r²SCAN run on LiAu3Ga [P21/m] finished: formation energy = -0.34 eV/atom